According to PBE, the neutral H interstitial (H(i)) in diamond-cubic Ge (Fd-3m) (32-atom simulation cell) has a largest host-atom relaxation distance of 0.441 Å.

At the PBE level, D022 TiAl3 (I4/mmm) shows an enthalpy of formation of -0.4 eV per atom. In experiments on it, the formation enthalpy is -149.6 kJ/mol (from fcc Al and alpha-Ti).

At the PBE level, the (110) surface of wilkmanite (Ni3Se4) (C2/m) (10.4 Å film) shows an electronic density of states near the Fermi level (within about 0.2 eV) of 0.587 states/eV per atom.

At the PBEsol level, Sn2CuAg5 (Pm) shows an electronic density of states near the Fermi level (within about 0.4 eV) of 0.264 states/eV per atom.